First-principles data

Q: What does LAK on r²SCAN geometries give for an In atom (neighbours O at 2.10, 2.15, 2.15, 2.18, 2.20 and 2.27 Å; nearest metal In at 3.17 Å; 4.59 Å from the defect) at an O vacancy holding one H (charge 0; as H on metal; the missing O was bonded to 1 In, 2 Ga and 1 Zn; nearest metals Ga at 1.8 Å, In at 1.9 Å, Zn at 2.6 Å, Ga at 2.6 Å and In at 3.6 Å) in amorphous InGaZnO_x (In/Ga/Zn molar ratio 1/2/1) (remark: a learned potential made the glass; this form is never the stable one in HSE06)?
A: The site-projected s spin magnetisation (PAW sphere) is 0.003 electrons, the p-electron spin moment of the atom within its PAW sphere is 0.002 electrons and the d-orbital spin population in the atom's PAW sphere is 0.001 electrons.